First-principles data

bare (111) face of platinum, reaction [C6H6N]H* + Hf(NMe2)4 → [C6H6N]Hf(NMe2)3* + HNMe2 (Hf(NMe2)4 = tetrakis(dimethylamido)hafnium) at a full inhibitor layer of aniline (bound by aniline → aniline*; 1.8 per nm²), surface cell area 1.67 nm²; optB88-vdW//r2SCAN+rVV10 (remark: not checked against measurements); apparent activation energy relative to the separated reactants -0.62 eV; activation barrier from the adsorbed state 0.68 eV; E(adsorbed products) − E(separated reactants) -1.55 eV; E(separated products) − E(separated reactants) -0.51 eV
amorphous SiN:H network in which H makes up 20% of the atoms (Si$_{44}$N$_{62}$H$_{26}$ cell), reaction Si-H + HF → Si-F + H2 of one molecule with one Si-H bond, at one 1.48 Å bond selected for a low transition-state energy, attacked Si coordinated by H (1.48 Å) and three N (1.69, 1.72 and 1.78 Å), leaving H by 1 Si; r2SCAN on r2SCAN+rVV10 geometries (remark: barely checked against measurements; the glass is a bond-switching model; other bonds change too; probably about 0.2 eV too low, to judge by coupled cluster on molecules); transition-state energy relative to the gas-phase molecule and pristine glass 0.57 eV; activation barrier ΔE‡ referenced to the molecule's most stable precursor state at the bond 1.30 eV
a-SiO$_2$ (1 OH per 6 Si, Si$_{36}$O$_{75}$H$_6$ supercell), reaction Si-O + HCl → Si-Cl + H-O of one molecule with one Si-O bond, for one representative 1.59 Å Si–O bond, attacked Si coordinated by 4 O, leaving O by 2 Si, Si–O–Si angle 172°; rev-vdW-DF2 on r2SCAN+rVV10 geometries (remark: barely checked against measurements; the glass is a bond-switching model; probably about 0.2 eV too low, to judge by coupled cluster on molecules; the attacked bond doesn't fully break); transition-state energy relative to the gas-phase molecule and pristine glass 1.51 eV; activation barrier ΔE‡ referenced to the molecule's most stable precursor state at the bond 1.35 eV
bare (111) face of copper, reaction HfCl4 → HfCl3* + Cl* at a full inhibitor layer of pivalic acid (bound by tBuCOOH → C5H9O2* + ½ H2; 3.4 per nm²), surface cell area 1.48 nm²; r2SCAN+rVV10 (remark: not checked against measurements; the inhibitors move aside, over an unknown barrier; the top may be a constrained point on the way into the layer); apparent activation energy relative to the separated reactants 0.48 eV; shift of the transition-state energy by the inhibitor, inhibited less uninhibited surface, each at its best site 1.59 eV
bare (110) face of tungsten, reaction [C2H3O2]* + HfCp2Cl2 → Cl* + [C2H3O2]Hf(C5H5)2Cl* (HfCp2Cl2 = dichlorobis(cyclopentadienyl)hafnium) at a full inhibitor layer of acetic acid (bound by AcOH → C2H3O2* + ½ H2; 7.4 per nm²), less one molecule per cell,, surface cell area 1.48 nm²; r2SCAN+rVV10 (remark: not checked against measurements; a structure isn't fully relaxed; from a constrained structure, not a true saddle; the true top may be higher); apparent activation energy relative to the separated reactants 1.71 eV; activation barrier from the adsorbed state 2.15 eV
bare Mo(110), reaction MoO2(acac)2 → C10H13MoO6* + H* (by C-H scission; MoO2(acac)2 = bis(acetylacetonato)dioxomolybdenum) at a full inhibitor layer of (dimethylamino)trimethylsilane (bound by SiMe3(NMe2) → SiC5H14N* + ½ H2; 2.0 per nm²), less one molecule per cell,, 1.54 nm² cell; r2SCAN+rVV10 (remark: not checked against measurements); apparent activation energy relative to the separated reactants -5.53 eV; activation barrier from the adsorbed state 0.19 eV; shift of the transition-state energy by the inhibitor, inhibited less uninhibited surface, each at its best site 1.00 eV; E(adsorbed products) − E(separated reactants) -6.22 eV
pristine (100) surface of TiN, reaction RuCp2 → C10H9Ru* + H* (by C-H scission, with the H going to the surface's N; RuCp2 = bis(cyclopentadienyl)ruthenium) at a full inhibitor layer of butylphosphonic acid (bound by BuPO3H2 → PC4H10O3* + ½ H2; 5.6 per nm²), less one molecule per cell,, surface cell area 1.78 nm²; optB88-vdW//r2SCAN+rVV10 (remark: not checked against measurements; a structure isn't fully relaxed; from a constrained structure, not a true saddle); apparent activation energy relative to the separated reactants 4.37 eV; activation barrier from the adsorbed state 5.21 eV; shift of the transition-state energy by the inhibitor, inhibited less uninhibited surface, each at its best site 4.06 eV
amorphous SiO$_2$ film surface with an areal OH density of 4.1/nm², reaction O-H* + MoO2Cl2 → O-MoO2Cl* + HCl at a full inhibitor layer of butyltrihydroxysilane (bound by Si(nBu)(OH)3 + H* → SiC4H11O2* + H2O; 2.8 per nm²), surface cell area 1.45 nm²; HSE06-D3(BJ)//r2SCAN+rVV10 (remark: not checked against measurements; an unconfirmed saddle; one patch of a glass that a learned potential made; the slab has a lower form); apparent activation energy relative to the separated reactants 0.28 eV; activation barrier from the adsorbed state 1.27 eV
amorphous Al$_2$O$_3$ film surface with an areal OH density of 7.2/nm², reaction GaCl3 → GaCl2* + Cl*, surface cell area 1.11 nm²; r2SCAN+rVV10 (remark: this method missed its lab check on barriers; a higher saddle may lie on the way; one patch of a glass that a learned potential made; other bonds change too; the slab has a lower form); apparent activation energy relative to the separated reactants -1.82 eV
amorphous Si3N4 with 4.3 NH2 and 4.3 NH per nm², reaction N-[C6H12BO2]* + MoO2Cl2 → N-MoOCl2(O[C6H12BO2])* at a full inhibitor layer of pinacolborane (bound by HBpin + H* → BC6H12O2* + H2; 1.7 per nm²), less one molecule per cell,, 1.16 nm² cell; r2SCAN+rVV10 (remark: not checked against measurements; its edge-sharing tetrahedra may be unusually reactive; one patch of a glass that a learned potential made; the slab has a lower form); apparent activation energy relative to the separated reactants 0.71 eV; activation barrier from the adsorbed state 2.18 eV; E(adsorbed products) − E(separated reactants) -1.15 eV
organosilicate glass (SiCOH) with 25% of the bridging O atoms replaced by CH$_2$ (Si$_{32}$C$_{16}$O$_{48}$H$_{32}$ supercell), reaction Si-O + H2O → Si-OH + H-O of one molecule with one Si-O bond, average of 3 typical bonds; rev-vdW-DF2 on r2SCAN+rVV10 geometries (remark: barely checked against measurements; the glass is a bond-switching model; probably about 0.2 eV too low, to judge by coupled cluster on molecules); transition-state energy relative to the gas-phase molecule and pristine glass 1.36 eV; activation barrier ΔE‡ referenced to the molecule's most stable precursor state at the bond 1.84 eV
hydrogenated a-SiCN containing 39 atom % H (Si$_{36}$N$_{22}$C$_{28}$H$_{54}$ supercell), reaction Si-C + CH3OH → Si-OCH3 + H-C of one molecule with one Si-C bond, one reaction site picked for a low-lying product, bond length 1.89 Å, first shell of the attacked Si: 1 H, 1 N and 2 C, of the leaving C: 1 H and 3 Si at 90°, 110° and 146° to the bond; rev-vdW-DF2 on r2SCAN+rVV10 geometries (remark: barely checked against measurements; the glass is a bond-switching model; probably about 0.2 eV too low, to judge by coupled cluster on molecules); transition-state energy relative to the gas-phase molecule and pristine glass 1.08 eV; activation barrier ΔE‡ referenced to the molecule's most stable precursor state at the bond 1.66 eV
bare (0001) face of ruthenium, reaction [C4H10O3P]* + HfI4 → I* + [C4H10O3P]HfI3* at a full inhibitor layer of butylphosphonic acid (bound by BuPO3H2 → PC4H10O3* + ½ H2; 5.7 per nm²), less one molecule per cell,, surface cell area 1.57 nm²; optB88-vdW//r2SCAN+rVV10 (remark: not checked against measurements; includes a rearrangement of the surface; the reference layer relaxed to a lower form; the top may be a constrained point on the way into the layer); apparent activation energy relative to the separated reactants 0.78 eV
amorphous Hf2Si2O5N2, reaction Si-N + H2O → Si-OH + H-N of one molecule with one Si-N bond, mean over 3 typical bonds; r2SCAN+rVV10 (remark: barely checked against measurements; a learned potential made the glass; probably about 0.2 eV too low, to judge by coupled cluster on molecules; the search is unsure in glasses with a metal; many such bonds gave no path; at some sites the attacked bond doesn't fully break; at some sites a higher saddle may lie on the way); transition-state energy relative to the gas-phase molecule and pristine glass 1.58 eV
hydrogenated a-SiC containing 42 atom % H (Si$_{40}$C$_{44}$H$_{60}$ supercell), reaction Si-H + NH3 → Si-NH2 + H2 of one molecule with one Si-H bond, one 1.49 Å bond chosen for a low-energy saddle point, first coordination shell 1 H + 3 C around the attacked Si and 1 Si around the leaving H; r2SCAN on r2SCAN+rVV10 geometries (remark: barely checked against measurements; the glass is a bond-switching model; probably about 0.2 eV too low, to judge by coupled cluster on molecules; the highest of 2 saddles); transition-state energy relative to the gas-phase molecule and pristine glass 1.30 eV; activation barrier ΔE‡ referenced to the molecule's most stable precursor state at the bond 1.42 eV
bare (0001) face of cobalt, reaction HfCl4 → HfCl3* + Cl* at a full inhibitor layer of acetylacetone (enol) (bound by Hacac → C5H7O2* + ½ H2; 2.7 per nm²), surface cell area 1.47 nm²; optB88-vdW//r2SCAN+rVV10 (remark: not checked against measurements; from a constrained structure, not a true saddle; the inhibitors move aside, over an unknown barrier; the top may be a constrained point on the way into the layer); apparent activation energy relative to the separated reactants -0.47 eV; activation barrier from the adsorbed state 0.03 eV; shift of the transition-state energy by the inhibitor, inhibited less uninhibited surface, each at its best site 1.28 eV